First-principles data

Calculations on a recoiling As atom in AlAs (F-43m) (bonded to 4 Al, 144-atom cell at 0 K, kicked about 3° off [111], 68° from pointing at a bonded neighbour, on a line that passes 2.1 Å from the Al atom 4.2 Å ahead) with r²SCAN molecular dynamics yield a peak kinetic energy of the most energetic secondary recoil for a primary recoil of 15.7 eV of 1.9 eV and a peak kinetic energy of the most energetic secondary recoil for a primary recoil of 17.2 eV of 0.6 eV.